Computed values

DFT-r2SCAN predicts that interstitial H at the Ga core of the 30° Shockley partial in GaSb (F-43m) (Burgers vector 1/6⟨112⟩, line along ⟨110⟩, glide plane (111), core structure: glide set, with its core atoms paired along the line, one defect per 17.3 Å of line) has a distance from H to its nearest atom (in the bulk, charge +1) of 1.77 Å and a Löwdin charge of H (in the bulk, charge +1) of -0.09 e.